Task: estimate the HSE result for a neutral Pb-on-S antisite (site 3 of 3) in Pb7S3SeTe3 (Cm) (42-atom cell, from the pure elements) (remark: doubtful: it includes the strain energy of another functional's geometry).
Answer: formation enthalpy 3.0 eV

Q: What does r2SCAN+D3(BJ)-ATM give for a neutral Ca vacancy in Ca2VO3 (C2/m) (48-atom cell, from the pure elements)?
A: The formation enthalpy is 3.4 eV.

Q: What does r²SCAN give for a neutral In vacancy in ZrAg2In (Fm-3m) (32-atom cell, from the pure elements) (remark: doubtful)?
A: The formation enthalpy is 1.7 eV.

Task: estimate the PET-OMAD-S (machine-learned potential) result for neutral antisite Se on the Hg sublattice (site 4 of 5) in Hg5CdSeTe5 (P1) (relative to the pure elements, supercell of 24 atoms).
Answer: formation enthalpy 1.4 eV

Q: What does GAM give for a neutral vacancy on the Sb sublattice (site 1 of 6) in AlGa6AsSb6 (R3m) (relative to the pure elements, supercell of 42 atoms) (remark: doubtful: it includes the strain energy of another functional's geometry)?
A: The formation enthalpy is 1.9 eV.

Task: estimate the HSE result for a neutral vacancy on the S sublattice (site 2 of 4) in a sheet of ScPS4 (relative to the pure elements, supercell of 36 atoms).
Answer: formation enthalpy 1.3 eV

Task: estimate the vdW-DF result for a neutral vacancy on the Ag sublattice in Cu2AgCl4 (P-42m) (relative to the pure elements, supercell of 28 atoms) (remark: doubtful).
Answer: formation enthalpy 1.0 eV

Task: estimate the r²SCAN result for a neutral Fe vacancy in α-FeSO4 (Cmcm) (36-atom cell, from the pure elements) (remark: doubtful).
Answer: formation enthalpy 1.2 eV

Q: What does r2SCAN+SOC give for a neutral vacancy on the Al sublattice in Al2ZnAu4La (R-3m) (relative to the pure elements, supercell of 32 atoms) (remark: doubtful)?
A: The formation enthalpy is 1.2 eV.

Q: What does GGA-PBEsol give for a neutral Cd vacancy (next to 3 O and 1 S) in Cd2OS (P3m1) (36-atom cell, from the pure elements) (remark: doubtful)?
A: The formation enthalpy is 3.4 eV.

Q: What does HSE give for a neutral F interstitial in SrCaCr2O8 (I-4m2) (36-atom cell, from the pure elements)?
A: The formation enthalpy is 0.4 eV.

Q: What does HSE give for neutral interstitial vanadium in V4Ti3Zr3Si6 (Amm2) (relative to the pure elements, supercell of 32 atoms) (remark: doubtful: it includes the strain energy of another functional's geometry)?
A: The formation enthalpy is 2.3 eV.

Task: estimate the PET-MAD-S 1.6 (machine-learned potential) result for a neutral vacancy on the Ag sublattice in AgAu2PdCa4 (R-3m) (relative to the pure elements, supercell of 32 atoms).
Answer: formation enthalpy 0.4 eV

Q: What does SCAN+rVV10 give for neutral antisite Rb on the Ag sublattice in Ag2RbCs3P2 (Pm) (relative to the pure elements, supercell of 32 atoms) (remark: doubtful: it includes the strain energy of another functional's geometry)?
A: The formation enthalpy is 1.4 eV.

Q: What does HSE give for a neutral vacancy on the Ru sublattice (next to 7 Ti and 1 W) in Ru4WTi3 (R-3m) (relative to the pure elements, supercell of 32 atoms) (remark: doubtful: it includes the strain energy of another functional's geometry)?
A: The formation enthalpy is 1.9 eV.

Task: estimate the GGA-PBEsol result for neutral antisite Ag on the Mo sublattice (8-fold site) in AgMo3 (Cmmm) (supercell of 36 atoms, under molybdenum-rich conditions) (remark: doubtful).
Answer: formation enthalpy 1.1 eV

Q: What does r2SCAN-L give for a neutral vacancy on the Zr sublattice in In5IrZr (P4/mmm) (relative to the pure elements, supercell of 28 atoms) (remark: doubtful: it includes the strain energy of another functional's geometry)?
A: The formation enthalpy is 0.1 eV.

Task: estimate the HSE result for a neutral vacancy on the Ca sublattice in Cu2CaP2 (I4/mmm) (relative to the pure elements, supercell of 25 atoms) (remark: doubtful: it includes the strain energy of another functional's geometry).
Answer: formation enthalpy 2.2 eV

Task: estimate the r2SCAN+D3(BJ) result for a neutral Sn interstitial in SnZrGe2O7 (C2) (33-atom cell, from the pure elements).
Answer: formation enthalpy 3.7 eV

Task: estimate the r2SCAN+SOC result for neutral N in an interstitial position in Nb8Ta (I4/mmm) (supercell of 27 atoms, under tantalum-rich conditions).
Answer: formation enthalpy -2.8 eV

Q: What does LDA give for a neutral vacancy on the Ga sublattice (site 3 of 3) in Ga3In4As7 (P1) (relative to the pure elements, supercell of 28 atoms) (remark: doubtful: it includes the strain energy of another functional's geometry)?
A: The formation enthalpy is 3.4 eV.

Task: estimate the GGA-PBEsol result for a neutral vacancy on the As sublattice (site 2 of 7) in Al5In3PAs7 (Pm) (relative to the pure elements, supercell of 32 atoms).
Answer: formation enthalpy 3.0 eV

Q: What does r2SCAN+SOC give for neutral N in an interstitial position in MoNb14Ta (P4/mmm) (relative to the pure elements, supercell of 32 atoms) (remark: doubtful: it includes the strain energy of another functional's geometry)?
A: The formation enthalpy is -2.8 eV.

Task: estimate the PET-OMAD-S (machine-learned potential) result for a neutral vacancy on the Ba sublattice in BaSi (Pnma) (supercell of 32 atoms, under silicon-rich conditions).
Answer: formation enthalpy 0.9 eV

Task: estimate the HSE result for a neutral vacancy on the Sn sublattice in SnZr4PN2 (P-6m2) (relative to the pure elements, supercell of 32 atoms) (remark: doubtful: it includes the strain energy of another functional's geometry).
Answer: formation enthalpy 2.3 eV

Q: What does MACE-MPA-0 (machine-learned potential) give for neutral antisite Hf on the Rh sublattice in RhZrHf2 (P4/mmm) (relative to the pure elements, supercell of 32 atoms)?
A: The formation enthalpy is 2.6 eV.

Task: estimate the OFR2 result for neutral antisite P on the Sb sublattice in B4PAs2Sb (Cm) (relative to the pure elements, supercell of 48 atoms) (remark: doubtful: it includes the strain energy of another functional's geometry).
Answer: formation enthalpy -1.6 eV

Task: estimate the r²SCAN result for neutral antisite Ru on the Ni sublattice (site 1 of 2) in Ni3RuY4 (P4/mmm) (relative to the pure elements, supercell of 32 atoms).
Answer: formation enthalpy -0.1 eV

Q: What does LAK give for neutral antisite In on the Sc sublattice (site 2 of 2) in Al2InScN4 (P3m1) (relative to the pure elements, supercell of 48 atoms) (remark: doubtful: it includes the strain energy of another functional's geometry)?
A: The formation enthalpy is 3.4 eV.

Q: What does HSE give for neutral Ar in an interstitial position in HgAuKS2 (P-1) (relative to the pure elements, supercell of 30 atoms) (remark: doubtful: it includes the strain energy of another functional's geometry)?
A: The formation enthalpy is 1.8 eV.

Task: estimate the r2SCAN+SOC result for a neutral vacancy on the Pd sublattice in InPd2O4 (I41/a) (relative to the pure elements, supercell of 28 atoms) (remark: doubtful: it includes the strain energy of another functional's geometry).
Answer: formation enthalpy 4.5 eV

Q: What does TM give for a neutral Cd vacancy (site 4 of 4) in Cd6Se5Te (Pmm2) (24-atom cell, from the pure elements) (remark: doubtful: it includes the strain energy of another functional's geometry)?
A: The formation enthalpy is 3.2 eV.